First-principles data

Task: estimate the PBEsol result for the band of the O-H stretch of OH bonded to Si (one mode per cell) at the reacting site after the step Ge-O-H* + HfCl4 → Ge-O-HfCl3* + HCl (earlier: GeCl4 binds at O-H and loses Cl as HCl, then H2O replaces the grafted group's Cl with OH, releasing HCl (three times)) on (101)-oriented alpha-cristobalite SiO2 with 4.9 Q3 Si-OH surface sites per nm² (cell area 1.6 nm²) (remark: not checked against measurements; the product may have lower forms; rough, from few k-points).
Answer: infrared intensity (per cell, summed over both in-plane directions) 420 km/mol